First-principles data

* copper silver sulfide (AgCuS) (Pnma), (010) surface, 4.0 Å thick: DFT-PBEsol surface energy 0.38 J m-2
* (110) cubic indium(III) nitride surface, 10.6 Å thick: DFT-PBE (remark: doubtful: it includes the strain energy of another functional's geometry) surface energy 1.34 J m-2
* (112̄0) Nb₃VN₄ surface (P6̄m2), 5.8 Å thick: MACE-MPA-0 (machine-learned potential) surface energy 2.07 J m-2
* tantalum(V) oxide (Ta₂O₅) (Cmmm), (010) surface, 13.0 Å thick: PET-OMat-S (machine-learned potential) surface energy 0.63 J m-2
* (101̄0) Nb₂CN surface (R3̄m), 5.4 Å thick: PET-OMAD-S (machine-learned potential) surface energy 3.00 J m-2
* (100) CSi₂ surface (Imm2), 9.7 Å thick: BLYP (remark: doubtful: it includes the strain energy of another functional's geometry) surface energy 1.10 J m-2
* (101) CuAl2-type Zr₂Ni surface, 10.2 Å thick: DFT-r2SCAN (remark: doubtful: it includes the strain energy of another functional's geometry) surface energy 1.86 J m-2
* (112̄0) InGa₂Al₂As₅ surface (R3m), 6.2 Å thick: DFT-PBE surface energy 0.60 J m-2
* Ni2InSb (Pmn21), (100) surface, 5.7 Å film: DFT-PBE surface energy 1.06 J m-2
* (001) B20 cobalt monosilicide surface, 4.4 Å thick: DFT-PBEsol (remark: doubtful: it includes the strain energy of another functional's geometry) surface energy 2.21 J m-2
* (110) PdZnAl surface (F4̄3m), 10.4 Å thick: DFT-PBE (remark: doubtful: it includes the strain energy of another functional's geometry) surface energy 1.00 J m-2
* LiCdSn (P63/mmc), (11-20) surface, 9.6 Å film: DFT-PBE (remark: doubtful: it includes the strain energy of another functional's geometry) surface energy 0.33 J m-2
* SnPtTe4 (Imma), (110) surface, 11.4 Å film: DFT-PBEsol surface energy 0.33 J m-2
* (101̄0) anti-CdI2-type disilver fluoride surface, 12.7 Å thick: r2SCAN+D3(BJ) (remark: doubtful: it includes the strain energy of another functional's geometry) surface energy 1.00 J m-2
* (112̄0) YAl₃N₄ surface (P3m1), 6.5 Å thick: DFT-PBEsol (remark: doubtful: it includes the strain energy of another functional's geometry) surface energy 1.45 J m-2
* (010) LaAu surface (Cmcm), 11.4 Å thick: revPBE surface energy 0.85 J m-2
* (110) cubic aluminium nitride surface (F4̄3m), 7.8 Å thick: MACE-MPA-0 (machine-learned potential) surface energy 2.19 J m-2
* (112̄0) NbSiC₂ surface (R3m), 8.0 Å thick: DFT-PBEsol surface energy 1.94 J m-2
* galena (lead sulphide), (001) surface, 18.0 Å thick: DFT-PBE surface energy 0.15 J m-2
* (010) SrSiN₂ surface (P2₁/c), 7.3 Å thick: PET-OMat-S+D3(BJ) (machine-learned potential) surface energy 1.83 J m-2
* (101̄0) CuAl₃ surface (P3̄m1), 7.2 Å thick: PET-OMAD-S (machine-learned potential) surface energy 0.77 J m-2
* (010) IrCo₅ surface (Cmmm), 21.0 Å thick: MACE-MPA-0 (machine-learned potential) surface energy 2.69 J m-2
* (010) ordered Ta₀.₅Nb₀.₅ surface (Cmmm), 13.9 Å thick: WC (remark: doubtful: it includes the strain energy of another functional's geometry) surface energy 2.42 J m-2
* Na2Te (Fm-3m), (111) surface, 12.3 Å film: DFT-r2SCAN (remark: doubtful: it includes the strain energy of another functional's geometry) surface energy 0.21 J m-2